First-principles data

ScTiSi [P4/nmm], (001) surface, 14.3 Å film by vdW-DF-cx => density of states within about 0.2 eV of the Fermi level 0.812 states/eV per atom
Pb2CdSnSe4 [R3m], (11-20) surface, 8.4 Å film by HSE12 => computed smallest direct gap 1.876 eV
Al2B2N3As [Cm], (010) surface, thickness t = 6.6 Å by DFT-HSE06 (remark: doubtful: it includes the strain energy of another functional's geometry) => surface energy 0.94 J/m2
Sc4As3Te [Cmmm] by SCAN+rVV10 => density of states within about 0.4 eV of the Fermi level 0.287 states/eV per atom